Q: What does PBEsol+DMFT give for Ni₂Pd₂CoMn [P2/m] (uniaxial [010] strain of -0.75%)?
A: The largest lasting moment of a d shell in the paramagnet is 3.613 μB and the largest instantaneous moment of a d shell is 3.760 μB.

Task: estimate the PBEsol+DMFT result for Sn₃VS₂Se₆ [P3m1].
Answer: largest lasting moment of a d shell in the paramagnet 1.310 μB, largest instantaneous moment of a d shell 2.073 μB and mass enhancement of the quasiparticles 2.245

Task: estimate the PBEsol+DMFT result for Hf3Mn2Ag [P4/mmm].
Answer: largest lasting moment of a d shell in the paramagnet 0.320 μB, largest instantaneous moment of a d shell 1.813 μB and mass enhancement of the quasiparticles 1.269

Q: What does PBEsol+DMFT give for TiSCl [C2/m]?
A: The largest lasting moment of a d shell in the paramagnet is 0.370 μB, the largest instantaneous moment of a d shell is 1.518 μB and the mass enhancement of the quasiparticles is 1.475.

Q: What does PBEsol+DMFT give for NiLiNaRbO₂ [I4̄m2] (at the lattice parameters of KNaLiNiO₂)?
A: The largest lasting moment of a d shell in the paramagnet is 0.992 μB and the largest instantaneous moment of a d shell is 1.152 μB.

Q: What does PBEsol+DMFT give for PdNiBaP₄ [I4̄m2] (-1.5% [100] uniaxial strain, lateral dimensions fixed)?
A: The largest lasting moment of a d shell in the paramagnet is 0.061 μB, the largest instantaneous moment of a d shell is 0.970 μB and the mass enhancement of the quasiparticles is 1.085.

Q: What does PBEsol+DMFT give for VNi₂AgS₄ [P4̄2m]?
A: The largest lasting moment of a d shell in the paramagnet is 0.421 μB, the largest instantaneous moment of a d shell is 1.768 μB and the mass enhancement of the quasiparticles is 1.839.

Task: estimate the PBEsol+DMFT result for Cu₂AgO₄ [Imma] (-1% isotropic strain within the (010) plane).
Answer: largest lasting moment of a d shell in the paramagnet 0.270 μB, largest instantaneous moment of a d shell 0.848 μB and mass enhancement of the quasiparticles 1.752

Q: What does PBEsol+DMFT give for Ni₄ReY [F4̄3m]?
A: The largest lasting moment of a d shell in the paramagnet is 0.174 μB, the largest instantaneous moment of a d shell is 1.056 μB and the mass enhancement of the quasiparticles is 1.399.

Q: What does PBEsol+DMFT give for Nb₂C (diniobium carbide) [P3̄m1] ([11̄00], [112̄0] shear strain component = +3.6%)?
A: The largest lasting moment of a d shell in the paramagnet is 0.049 μB, the largest instantaneous moment of a d shell is 1.682 μB and the mass enhancement of the quasiparticles is 1.079.

Q: What does PBEsol+DMFT give for Nb₃TeI₇ [P3m1] (uniaxial [112̄0] strain of -1.6%)?
A: The largest lasting moment of a d shell in the paramagnet is 0.096 μB and the largest instantaneous moment of a d shell is 1.686 μB.

Task: estimate the PBEsol+DMFT result for CoFeBaP₂ [I4̄m2].
Answer: largest lasting moment of a d shell in the paramagnet 0.163 μB, largest instantaneous moment of a d shell 1.716 μB and mass enhancement of the quasiparticles 1.244